Relaxed structures from a DFT study of randomly placed Nb atoms on Mo sites in Mo (Im-3m); 12.0 per 100 lattice sites

They can include metastable forms, forms that only their symmetry keeps from distorting, and reference structures, such as a clean host or a free molecule. Many lattices were held, and may come from another functional. Learned potentials proposed many of the starting structures, and made any amorphous part.

A periodic cell (176 Mo and 24 Nb atoms), relaxed in PBEsol with the lattice free:
200
Lattice="-3.1243 -6.2768 -12.5536 3.1382 -12.5545 6.2738 -14.1502 -1.5651 4.7283" pbc="T T T"
Mo -4.702 -7.845 -10.978
Mo -6.272 -9.403 -9.401
Mo -3.148 -9.425 -9.421
Mo -6.284 -6.272 -9.403
Mo -3.163 -6.281 -9.409
Nb -1.566 -14.131 -7.858
Mo -1.564 -10.971 -7.856
Nb -1.574 -7.855 -7.864
Mo -7.812 -10.972 -7.835
Mo -4.698 -10.97 -7.835
Mo -14.101 -7.86 -7.834
Mo -10.987 -7.814 -7.843
Mo -7.833 -7.825 -7.849
Mo -4.71 -7.841 -7.848
Mo -4.711 -4.714 -7.838
Mo -6.275 -15.698 -6.26
Mo -9.415 -12.551 -6.257
Nb -12.574 -12.546 -6.258
Mo -15.7 -9.418 -6.271
Mo -12.558 -9.403 -6.27
Nb -9.412 -9.403 -6.27
Mo -6.274 -9.41 -6.268
Mo -3.158 -9.421 -6.266
Mo -12.552 -6.27 -6.257
Mo -9.42 -6.265 -6.27
Mo -6.29 -6.272 -6.274
Mo -3.162 -6.266 -6.264
Mo -3.142 -15.717 -6.243
Mo -6.285 -12.539 -6.25
Mo -3.145 -12.531 -6.248
Mo -7.795 -17.27 -4.685
Mo -4.682 -17.263 -4.696
Mo -1.564 -17.27 -4.692
Mo -14.14 -14.116 -4.685
Mo -10.997 -14.102 -4.677
Mo -7.82 -14.095 -4.692
Mo -4.706 -14.123 -4.69
Mo -1.583 -14.15 -4.696
Mo -14.145 -10.976 -4.699
Mo -10.989 -10.971 -4.665
Mo -7.83 -10.987 -4.685
Mo -4.706 -10.985 -4.701
Mo -1.59 -10.97 -4.703
Mo -4.725 -7.86 -4.719
Mo -1.571 -7.864 -4.705
Mo -14.112 -7.835 -4.702
Mo -10.993 -7.828 -4.694
Mo -7.84 -7.837 -4.689
Mo -7.84 -4.718 -4.714
Mo -4.719 -4.705 -4.718
Mo -1.568 -4.683 -4.709
Mo -9.403 -18.836 -3.115
Mo -6.268 -18.828 -3.131
Mo -12.549 -15.693 -3.13
Nb -9.409 -15.683 -3.117
Mo -6.264 -15.689 -3.128
Mo -3.14 -15.696 -3.124
Mo -0.011 -15.695 -3.117
Mo -6.282 -12.551 -3.131
Mo -3.155 -12.556 -3.124
Nb 0.005 -12.561 -3.133
Mo -12.544 -12.538 -3.137
Mo -9.413 -12.54 -3.11
Mo -12.548 -9.411 -3.141
Mo -9.415 -9.412 -3.128
Mo -6.282 -9.418 -3.129
Mo -3.153 -9.426 -3.139
Mo -0.025 -9.429 -3.132
Mo -15.721 -6.263 -3.129
Mo -12.547 -6.256 -3.135
Mo -9.423 -6.282 -3.128
Mo -6.298 -6.28 -3.14
Nb -3.156 -6.284 -3.136
Mo -6.282 -3.142 -3.132
Mo -3.149 -3.146 -3.145
Mo -4.698 -17.256 -1.567
Mo -1.59 -14.156 -1.563
Mo -4.71 -14.126 -1.57
Mo -14.145 -10.989 -1.552
Mo -10.973 -10.989 -1.562
Mo -7.845 -10.981 -1.561
Mo -4.718 -10.996 -1.571
Mo -1.6 -10.974 -1.568
Mo -7.856 -7.851 -1.568
Mo -4.742 -7.874 -1.569
Mo -1.562 -7.866 -1.562
Nb -14.137 -7.808 -1.556
Mo -10.97 -7.835 -1.58
Mo -7.851 -4.732 -1.561
Mo -4.738 -4.689 -1.569
Mo -1.549 -4.687 -1.564
Nb -1.565 -1.566 -1.563
Mo -14.153 -17.255 -1.537
Mo -7.823 -17.261 -1.542
Mo -10.972 -17.245 -1.53
Nb -14.126 -14.105 -1.533
Mo -10.987 -14.103 -1.539
Mo -7.835 -14.106 -1.547
Mo -14.149 -4.691 -1.545
Mo -11.01 -4.718 -1.549
Nb -12.566 -18.83 0.017
Mo -12.536 -15.704 0.028
Mo -9.411 -15.687 0.021
Mo -6.272 -15.687 0
Mo -3.14 -15.7 0.001
Mo -0.008 -15.697 0.003
Mo -9.413 -12.552 0.015
Mo -6.292 -12.551 -0.006
Mo -3.161 -12.56 0.005
Nb -0.005 -12.56 0.004
Mo -12.54 -12.536 0.002
Nb -12.545 -9.411 0.021
Mo -9.403 -9.416 -0.002
Mo -6.283 -9.42 0.003
Mo -3.157 -9.423 -0.004
Mo -0.024 -9.419 0.016
Mo -9.427 -6.275 0.003
Mo -6.299 -6.276 -0.009
Nb -3.153 -6.279 0.007
Mo -0.02 -6.265 0.009
Mo -12.556 -6.247 0.022
Mo -0.002 -3.155 0.012
Mo -9.427 -3.142 0.017
Mo -6.29 -3.138 0.008
Mo -3.163 -3.138 0.021
Mo -0.013 -0.021 0.011
Mo -4.716 -14.123 1.548
Mo -7.85 -7.872 1.543
Mo -7.86 -4.686 1.546
Mo -7.865 -17.268 1.573
Mo -10.99 -17.242 1.606
Mo -10.988 -14.128 1.581
Mo -7.868 -14.111 1.566
Mo -1.566 -14.148 1.575
Mo 1.593 -14.13 1.58
Mo -10.97 -11.009 1.576
Mo -7.844 -10.991 1.563
Mo -4.723 -10.976 1.553
Mo -1.575 -10.968 1.572
Mo 1.57 -10.989 1.592
Mo -4.714 -7.866 1.573
Mo -1.564 -7.85 1.58
Mo -14.169 -7.817 1.595
Mo -10.985 -7.826 1.563
Mo -14.137 -4.706 1.581
Mo -11.015 -4.69 1.569
Mo -4.71 -4.678 1.576
Mo -1.556 -4.694 1.588
Mo -7.839 -1.578 1.597
Mo -4.715 -1.559 1.582
Nb -6.288 -15.699 3.144
Mo -9.411 -12.568 3.136
Nb -3.146 -12.556 3.148
Mo -12.56 -12.55 3.144
Mo -6.289 -12.548 3.13
Mo -0.01 -12.546 3.137
Nb -12.582 -9.393 3.149
Mo -9.409 -9.417 3.131
Mo -6.282 -9.417 3.134
Mo -3.157 -9.425 3.131
Mo -0.013 -9.43 3.127
Nb -9.432 -6.27 3.147
Nb -6.287 -6.272 3.139
Mo -3.159 -6.264 3.145
Mo -0.012 -6.253 3.119
Mo -12.566 -3.14 3.147
Mo -9.428 -3.128 3.149
Mo -6.286 -3.124 3.137
Mo -12.547 -15.714 3.169
Mo -9.428 -15.689 3.152
Mo -12.571 -6.259 3.159
Mo -11.005 -14.134 4.714
Mo -7.882 -14.133 4.715
Mo -4.701 -14.143 4.728
Mo -1.56 -14.129 4.731
Nb -11 -11.004 4.727
Mo -7.878 -10.995 4.68
Mo -4.705 -10.976 4.696
Mo -1.56 -10.978 4.727
Mo 1.569 -10.99 4.719
Mo -7.855 -7.868 4.713
Mo -11.027 -7.85 4.735
Mo -4.692 -7.839 4.717
Nb -1.578 -7.839 4.72
Mo -11.041 -4.68 4.715
Mo -7.864 -4.669 4.719
Mo -9.428 -15.693 6.285
Mo -9.431 -12.569 6.294
Nb -6.287 -12.562 6.285
Mo -3.142 -12.561 6.293
Mo -0.023 -12.55 6.298
Mo -12.586 -9.398 6.299
Mo -9.427 -9.409 6.293
Nb -6.286 -9.416 6.283
Mo -12.59 -6.267 6.295
Mo -11.008 -14.128 7.839
Mo -11.025 -10.989 7.841
Mo -7.857 -14.149 7.859
Mo -7.886 -10.985 7.857
Nb -9.433 -12.557 9.428

A periodic cell (176 Mo and 24 Nb atoms), relaxed in PBEsol with the lattice free:
200
Lattice="0.0109 -6.2827 -12.5682 -12.5653 -6.2707 3.1469 -6.2707 12.5328 -6.2625" pbc="T T T"
Nb -7.827 4.692 -17.268
Mo -12.559 -0.013 -15.661
Mo -9.398 -0.004 -15.673
Mo -6.265 -0.005 -15.694
Mo -12.537 3.104 -15.681
Mo -9.413 3.112 -15.685
Mo -6.258 3.11 -15.687
Mo -6.245 6.265 -15.688
Mo -17.26 -1.577 -14.132
Mo -14.107 -1.577 -14.129
Mo -10.977 -1.585 -14.11
Mo -7.845 -1.566 -14.119
Mo -4.685 -1.562 -14.129
Mo -17.263 1.54 -14.097
Mo -14.106 1.534 -14.1
Mo -10.985 1.538 -14.125
Mo -7.827 1.535 -14.129
Mo -4.708 1.547 -14.12
Mo -10.991 4.681 -14.128
Mo -7.834 4.679 -14.138
Nb -6.268 -6.277 -12.553
Nb -15.688 -3.151 -12.559
Mo -12.548 -3.147 -12.561
Mo -9.417 -3.14 -12.564
Mo -6.265 -3.135 -12.578
Mo -3.12 -3.143 -12.578
Mo -9.406 -0.021 -12.553
Mo -6.267 -0.007 -12.567
Mo -3.144 -0.033 -12.579
Mo -12.555 3.107 -12.551
Nb -9.412 3.115 -12.551
Mo -12.563 -6.271 -12.546
Mo -9.407 -6.258 -12.547
Mo -15.681 -0.014 -12.549
Mo -12.548 -0.02 -12.546
Mo -15.686 3.116 -12.532
Mo -6.271 3.117 -12.546
Mo -9.403 6.246 -12.532
Nb -6.261 6.256 -12.548
Mo -14.133 -7.857 -10.99
Mo -4.686 -7.86 -10.983
Mo -11.016 -7.83 -10.974
Mo -7.827 -7.845 -10.961
Mo -14.116 -4.731 -10.985
Mo -11 -4.718 -10.998
Mo -7.861 -4.719 -11.006
Mo -4.671 -4.713 -10.999
Mo -1.548 -4.707 -11.007
Mo -17.251 -1.584 -10.975
Mo -14.107 -1.567 -10.98
Mo -10.993 -1.574 -10.996
Mo -7.846 -1.552 -11.021
Mo -4.689 -1.56 -11.024
Mo -1.559 -1.589 -11.007
Mo -10.994 1.538 -10.966
Mo -17.236 1.56 -10.979
Mo -14.117 1.554 -10.977
Mo -7.833 1.551 -10.972
Mo -4.711 1.558 -10.99
Mo -14.124 4.674 -10.98
Mo -10.994 4.691 -10.978
Mo -7.838 4.692 -10.96
Mo -4.696 4.682 -10.965
Mo -7.843 7.839 -10.959
Mo -3.105 -3.157 -9.464
Nb -6.289 -3.145 -9.455
Mo -12.564 -9.418 -9.416
Nb -9.415 -9.422 -9.404
Mo -12.553 -6.299 -9.43
Mo -9.421 -6.281 -9.408
Mo -6.284 -6.313 -9.423
Mo -3.126 -6.285 -9.428
Mo -15.719 -3.154 -9.426
Mo -12.536 -3.15 -9.437
Nb -9.419 -3.144 -9.425
Mo -15.695 -0.003 -9.417
Mo -12.544 -0.007 -9.424
Mo -9.42 -0.006 -9.417
Mo -6.289 0.022 -9.446
Mo -3.135 0.007 -9.435
Mo -18.805 3.115 -9.387
Mo -15.695 3.105 -9.41
Mo -12.551 3.093 -9.431
Mo -9.391 3.111 -9.419
Mo -6.273 3.136 -9.409
Mo -3.162 3.136 -9.386
Mo -12.552 6.26 -9.429
Mo -9.392 6.273 -9.418
Mo -6.263 6.26 -9.403
Mo -6.272 9.395 -9.402
Mo -1.554 -4.707 -7.865
Mo -7.864 -1.559 -7.855
Nb -4.671 -1.566 -7.858
Nb -1.537 -1.572 -7.851
Mo -7.857 1.584 -7.857
Mo -4.698 1.592 -7.861
Mo -7.814 4.69 -7.85
Mo -7.84 -7.854 -7.829
Mo -10.994 -7.844 -7.831
Nb -14.131 -4.722 -7.838
Mo -10.993 -4.728 -7.835
Mo -7.853 -4.746 -7.832
Nb -4.689 -4.734 -7.838
Nb -14.129 -1.577 -7.836
Mo -11.001 -1.572 -7.84
Mo -14.122 1.548 -7.836
Mo -10.981 1.541 -7.835
Mo -17.257 1.564 -7.82
Mo -17.268 4.683 -7.828
Nb -14.136 4.673 -7.833
Nb -10.987 4.674 -7.849
Mo -4.698 4.705 -7.839
Mo -10.96 7.839 -7.829
Mo -7.812 7.843 -7.843
Mo -12.536 -9.422 -6.292
Mo -12.517 -6.282 -6.276
Mo -9.41 -6.289 -6.276
Mo -6.294 -6.31 -6.278
Mo -9.439 -3.162 -6.292
Mo -6.283 -3.166 -6.264
Mo -12.545 -0.014 -6.26
Mo -9.437 -0.005 -6.291
Nb -6.279 0.028 -6.282
Mo -15.72 3.108 -6.251
Mo -12.575 3.08 -6.251
Mo -9.392 3.099 -6.269
Mo -6.261 3.149 -6.283
Mo -3.135 3.139 -6.268
Nb -9.379 6.286 -6.261
Mo -6.253 6.269 -6.266
Mo -9.412 9.403 -6.272
Mo -6.254 9.391 -6.28
Mo -3.103 -3.15 -6.242
Mo -12.548 -3.146 -6.247
Mo -15.7 0 -6.249
Mo -3.122 0.025 -6.248
Mo -15.716 6.247 -6.248
Mo -12.573 6.29 -6.241
Mo -10.976 -7.85 -4.706
Mo -14.124 -4.698 -4.682
Mo -10.996 -4.73 -4.716
Mo -7.843 -4.75 -4.725
Mo -4.687 -4.725 -4.71
Mo -14.14 -1.57 -4.687
Mo -11.017 -1.571 -4.72
Nb -7.86 -1.565 -4.718
Mo -4.666 -1.574 -4.695
Mo -1.552 -1.571 -4.701
Mo -11.003 1.549 -4.7
Mo -17.257 1.558 -4.693
Mo -14.131 1.557 -4.695
Mo -7.873 1.574 -4.71
Mo -4.678 1.575 -4.71
Mo -1.568 1.561 -4.7
Mo -17.265 4.68 -4.692
Mo -14.145 4.685 -4.683
Nb -11.002 4.682 -4.671
Mo -7.831 4.706 -4.696
Mo -4.687 4.715 -4.715
Mo -14.107 7.801 -4.672
Mo -10.991 7.848 -4.677
Mo -7.83 7.848 -4.685
Mo -4.709 7.824 -4.712
Mo -9.434 -6.293 -3.151
Mo -12.549 -6.268 -3.117
Nb -9.425 -3.167 -3.135
Nb -6.247 -3.153 -3.111
Mo -12.589 -3.149 -3.133
Mo -3.119 -3.131 -3.132
Mo -15.702 -0.009 -3.12
Mo -12.587 0.006 -3.135
Mo -9.435 0.029 -3.137
Mo -6.259 0.012 -3.118
Mo -3.116 -0.003 -3.134
Mo -15.695 3.121 -3.129
Mo -12.57 3.119 -3.108
Mo -9.415 3.129 -3.113
Nb -6.276 3.148 -3.141
Mo -3.139 3.127 -3.138
Mo -15.695 6.248 -3.117
Mo -3.138 6.261 -3.134
Mo -11.024 -4.738 -1.565
Mo -14.148 -1.578 -1.556
Mo -4.67 -1.561 -1.556
Mo -1.553 -1.562 -1.578
Nb -11.032 -1.543 -1.559
Mo -7.844 -1.542 -1.551
Mo -14.119 1.553 -1.572
Mo -10.994 1.579 -1.562
Mo -7.875 1.589 -1.568
Mo -4.683 1.576 -1.57
Mo -1.565 1.572 -1.574
Mo -7.838 -4.747 -1.548
Mo -12.562 -6.279 0.009
Nb -9.415 -3.151 0.028
Mo -12.59 -3.149 0.025
Mo -6.267 -3.129 0.024
Mo -3.144 0.019 -0.014
Mo -11.017 -4.737 1.583
Mo -12.551 -6.259 3.133

A periodic cell (176 Mo and 24 Nb atoms), relaxed in PBEsol with the lattice free:
200
Lattice="-0.0002 12.5561 6.278 -0.0001 6.278 -12.5559 -15.7124 0.0002 0" pbc="T T T"
Mo -6.285 6.272 -12.546
Mo -3.124 6.299 -12.535
Nb -7.875 7.816 -10.985
Mo -4.681 7.827 -10.982
Nb -14.159 7.866 -10.975
Mo -10.994 7.865 -10.983
Mo -1.575 7.851 -10.989
Mo -6.267 6.244 -9.393
Mo -12.577 6.266 -9.408
Mo -9.426 6.253 -9.411
Mo -3.138 6.27 -9.415
Mo -0.02 6.271 -9.408
Mo -12.58 9.441 -9.414
Mo -9.442 9.428 -9.415
Nb -6.277 9.408 -9.409
Mo -3.114 9.393 -9.432
Mo -0.008 9.427 -9.406
Mo -1.583 4.717 -7.86
Mo -1.567 7.843 -7.86
Mo -14.154 10.968 -7.86
Mo -11.01 10.96 -7.858
Mo -14.135 14.123 -7.862
Mo -11.001 14.148 -7.862
Mo -4.726 14.11 -7.854
Mo -14.134 4.719 -7.848
Mo -10.998 4.709 -7.845
Mo -7.851 4.695 -7.842
Mo -4.716 4.706 -7.847
Mo -14.146 7.844 -7.833
Nb -11.004 7.839 -7.838
Mo -7.864 7.823 -7.821
Mo -4.699 7.821 -7.835
Mo -7.862 10.982 -7.812
Nb -4.693 10.984 -7.828
Mo -1.558 10.969 -7.848
Nb -7.849 14.141 -7.839
Nb -1.57 14.102 -7.845
Nb -15.71 3.139 -6.272
Mo -12.573 3.148 -6.257
Mo -9.417 3.147 -6.261
Mo -3.138 3.147 -6.285
Mo -6.295 3.156 -6.29
Mo -15.702 6.274 -6.288
Mo -12.574 6.27 -6.258
Mo -9.413 6.266 -6.261
Mo -6.289 6.275 -6.275
Mo -3.161 6.269 -6.303
Mo -15.699 9.416 -6.285
Mo -12.578 9.411 -6.258
Mo -9.421 9.412 -6.254
Mo -6.299 9.397 -6.255
Mo -3.139 9.412 -6.282
Nb -12.573 12.528 -6.307
Mo -9.42 12.532 -6.275
Mo -0.007 12.524 -6.274
Mo -15.708 15.717 -6.272
Mo -12.563 15.716 -6.306
Mo -9.423 15.721 -6.277
Mo -6.284 12.545 -6.243
Mo -3.144 12.546 -6.249
Mo -6.295 15.686 -6.246
Nb -3.147 15.697 -6.242
Mo -14.117 4.718 -4.697
Mo -10.994 4.704 -4.703
Mo -7.867 4.715 -4.719
Mo -4.737 4.704 -4.729
Mo -1.567 4.703 -4.707
Mo -14.129 7.844 -4.702
Mo -10.998 7.837 -4.701
Mo -7.863 7.847 -4.702
Mo -4.736 7.856 -4.726
Nb -1.556 7.862 -4.729
Mo -14.152 10.964 -4.698
Mo -10.983 10.959 -4.696
Mo -7.853 10.976 -4.688
Mo -4.72 10.99 -4.703
Mo -1.576 10.989 -4.704
Nb -14.157 14.132 -4.694
Nb -10.981 14.131 -4.694
Mo -7.843 14.116 -4.701
Mo -4.726 14.11 -4.684
Mo -1.573 14.114 -4.686
Mo -7.857 17.249 -4.694
Mo -14.15 17.261 -4.692
Mo -10.984 17.264 -4.704
Mo -4.726 17.262 -4.677
Mo -1.565 17.281 -4.69
Mo -6.311 6.278 -3.157
Mo -15.703 3.137 -3.133
Mo -12.568 3.146 -3.14
Mo -9.441 3.143 -3.143
Mo -3.125 3.144 -3.126
Mo -6.303 3.157 -3.142
Mo -15.688 6.272 -3.125
Mo -12.566 6.274 -3.135
Mo -9.435 6.275 -3.138
Nb -3.143 6.255 -3.144
Mo -15.686 9.43 -3.134
Mo -12.564 9.398 -3.132
Mo -9.436 9.408 -3.135
Mo -6.312 9.436 -3.148
Mo -3.142 9.451 -3.143
Mo -12.586 12.514 -3.116
Mo -9.395 12.529 -3.128
Mo -0.024 12.545 -3.12
Mo -6.272 12.559 -3.134
Mo -3.145 12.569 -3.131
Mo -12.578 15.725 -3.121
Mo -9.399 15.711 -3.132
Mo -6.283 15.683 -3.127
Mo -3.148 15.696 -3.124
Mo -0.014 15.704 -3.124
Mo -14.152 1.594 -1.589
Mo -10.998 1.589 -1.591
Mo -7.885 1.577 -1.58
Mo -4.684 1.579 -1.571
Mo -1.561 1.579 -1.565
Mo -14.136 4.721 -1.573
Mo -11.004 4.711 -1.574
Mo -7.879 4.725 -1.601
Mo -4.713 4.706 -1.573
Mo -1.551 4.686 -1.552
Mo -14.126 7.847 -1.575
Mo -11.002 7.844 -1.576
Mo -1.537 7.846 -1.569
Mo -7.879 7.852 -1.575
Nb -4.746 7.852 -1.571
Mo -14.141 10.973 -1.571
Mo -11.002 10.974 -1.563
Mo -7.862 10.985 -1.573
Mo -4.723 11.009 -1.59
Mo -1.554 11.006 -1.583
Mo -14.139 14.11 -1.564
Nb -10.993 14.124 -1.552
Mo -7.846 14.12 -1.573
Mo -4.715 14.132 -1.575
Mo -1.584 14.118 -1.571
Mo -0.012 0.006 -0.011
Mo -3.13 3.137 -0.002
Mo -12.563 3.165 -0.016
Mo -9.443 3.153 -0.025
Nb -6.273 3.158 -0.018
Mo -0.013 3.16 -0.012
Mo -15.702 6.279 -0.001
Mo -12.574 6.287 -0.009
Mo -9.438 6.285 -0.016
Mo -6.301 6.283 -0.001
Mo -3.126 6.262 0.015
Mo -15.699 9.417 -0.012
Mo -12.564 9.413 -0.007
Mo -9.432 9.42 -0.008
Mo -6.309 9.426 0
Nb -3.134 9.427 0.007
Mo -12.578 12.541 0.018
Mo -9.423 12.544 0.014
Mo -15.707 12.554 0.001
Mo -6.297 12.551 -0.026
Mo -3.127 12.554 -0.013
Mo -11.022 4.714 1.547
Mo -7.873 4.727 1.545
Mo -14.126 7.84 1.543
Mo -11.009 7.865 1.543
Mo -7.851 7.869 1.549
Mo -14.121 10.996 1.549
Mo -7.883 10.981 1.548
Nb -4.703 14.139 1.549
Mo -14.144 4.723 1.564
Mo -4.68 4.734 1.57
Mo -1.56 4.702 1.568
Mo -4.728 7.839 1.577
Mo -1.568 7.822 1.565
Mo -11.001 10.989 1.568
Mo -4.719 10.981 1.561
Mo -1.557 11.007 1.559
Mo -14.129 14.117 1.58
Mo -11 14.125 1.575
Mo -7.875 14.14 1.554
Mo -1.569 14.115 1.588
Mo -15.701 6.264 3.121
Mo -12.578 6.287 3.116
Nb -9.444 6.277 3.114
Mo -6.279 6.287 3.121
Mo -3.134 6.264 3.12
Nb -15.688 9.43 3.12
Mo -12.562 9.426 3.12
Mo -9.45 9.439 3.123
Mo -6.296 9.416 3.118
Mo -3.142 9.415 3.123
Mo -15.706 12.567 3.134
Mo -12.571 12.566 3.127
Mo -9.444 12.567 3.137
Nb -6.313 12.558 3.129
Mo -3.113 12.571 3.143
Mo -14.13 10.997 4.701
Mo -10.99 10.994 4.692
Mo -7.883 10.986 4.721
Nb -4.719 10.988 4.72
Mo -1.558 11.023 4.713
Nb -12.562 12.556 6.26
Mo -9.44 12.553 6.267
